Computed values

crystal; space group; system; theory; remark; result
one sulfur atom on defect-free free-standing single-layer hexagonal BN; -; -; RPBE-D3(0) on r2SCAN+rVV10 geometries; "r2SCAN+rVV10 missed the one such barrier measured; bonds of the sheet break open; partly strain, at r2SCAN+rVV10's lattice constant"; energy relative to the free atom (at the transition state for passing through) 5.20 eV
the reaction SiFI2* → SiFI* + I* on Si-terminated C54-TiSi2(111); -; -; harmonic transition-state theory on rev-vdW-DF2; this method missed its lab check on barriers; "log10 of the forward rate constant in s⁻¹ (200 °C) 11.3; log10 of the forward rate constant in s⁻¹ (300 °C) 11.5; log10 of the forward rate constant in s⁻¹ (400 °C) 11.6; log10 of the backward rate constant in s⁻¹ (300 °C, per site at unit coverages) 10.0"
diamond (carbon); -; substitutional Si atom, lowest formation energy configuration for each q; HSE06; -; isotropic principal value of the elastic dipole (positive if it expands the crystal) (charge 0) 26.0 eV
a-In–Ga–Zn–O with cation ratio In:Ga:Zn = 3:1:2; -; "O atom (bonded to 1 In, 1 Ga and 2 Zn; 3.82 Å from the defect) at interstitial H (charge +1; as a hydroxyl; nearest metals In at 2.5 Å, Zn at 2.5 Å, Zn at 2.5 Å, Ga at 2.7 Å and Ga at 3.0 Å)"; r2SCAN; "such values missed their lab check; a learned potential made the glass"; "quadrupole coupling C_Q of ¹⁷O 2.82 MHz; field-gradient asymmetry η 0.65"
a-In–Ga–Zn–O with cation ratio In:Ga:Zn = 3:2:1; -; "O atom (bonded to 2 In and 1 Ga; 3.35 Å from the defect) at an O vacancy (charge 0; the missing O was bonded to 2 In and 1 Ga; nearest metals In at 1.8 Å, In at 2.3 Å, Ga at 2.6 Å, Ga at 3.0 Å and Ga at 3.3 Å)"; HSE06 on r2SCAN geometries; "such values missed their lab check; a learned potential made the glass; it may ionize in a larger cell"; quadrupole coupling C_Q of ¹⁷O 5.97 MHz
Si2N2O; Cmc21; Zn on Si's site, charge +1, spin 3/2, about C1 symmetry; HSE06; not fully relaxed; "net spin on all the N atoms 2.73 electrons; net spin on all the O atoms 0.22 electrons; net spin on all the Si atoms 0.01 electrons; net spin on all the Zn atoms 0.04 electrons"
free-standing 2H-WSe2 monolayer with P replacing one Se atom and a neighbouring Se atom missing from the same plane; -; -; HSE06; such sites, shapes and spins missed their lab check; "net spin moment (charge +1) 0.0 μB; distance from the P atom to its nearest neighbour, W (charge +1) 2.38 Å; Bader charge of the P atom (charge +1) -0.59 e; net spin moment (charge 0) 1 μB; distance from the P atom to its nearest neighbour, W (charge 0) 2.39 Å; Bader charge of the P atom (charge 0) -0.60 e"
gas-phase reaction HfH4 + NH3 → HfH3(NH2) + H2; -; -; ωB97M-V//PBE0-D3(BJ); not checked against measurements; "reaction enthalpy at 298 K -132.7 kJ/mol; Gibbs energy of reaction at 298 K and 1 bar -134 kJ/mol; Gibbs energy of reaction at 500 K and 1 bar -136 kJ/mol; Gibbs energy of reaction at 700 K and 1 bar -138 kJ/mol"
fluorinated cubic bixbyite In2O3(111) (bridging F: 3.4 nm⁻²); -; etch step *InF + *O + HF(g) + H2O(g) → *InF-F + *O-H + H2O(g) (HF splitting its H-F bond over InF and O, with H2O as the proton's relay), at a site with one In that starts bonded to O at 2.15, O at 2.16, O at 2.20, O at 2.25, O at 2.27 and F at 2.28 Å, 1.78 nm² cell; r2SCAN+rVV10; -; zero-point correction to the co-adsorption energy of both molecules before reaction 0.18 eV
bare wurtzite ZnO(10-10); -; "N atom (in C2H6N; bonded to 2 C, and to 2 Zn of the surface; one of 2 alike) of the adsorbed product of the step Hf(NMe2)3* → Hf(NMe2)2* + NMe2* (earlier: Hf(NMe2)4 dissociates at its bond to NMe2), coverage 0.75 per nm²"; r2SCAN on r2SCAN+rVV10 geometries; the product may have lower forms; "Bader charge of N (ground state) -1.25 e; Bader charge of N (with the core hole, counting its charge) -1.19 e; adsorbate's gain of Bader electrons with the core hole (which overstates the charge transfer) 0.31; range of the initial-state N 1s shifts over the like atoms (highest less lowest) 0.30 eV"
Ru-Al compound Ru2Al3; I4/mmm; substitutional Ti on the Al site, Al (2a) site; LAK + defect scattering theory; not checked against measurements; residual resistivity in the dilute limit (averaged over directions) 25.8 μΩ cm per at.%
pre-reactive complex of the abstraction TiBr4 + SiH3 → TiBr3 + SiH3Br in the gas phase; -; spin doublet; r2SCAN-D4//ωB97X-D3(BJ); not checked against measurements; enthalpy at 298 K relative to the separated reactants -2.0 kJ/mol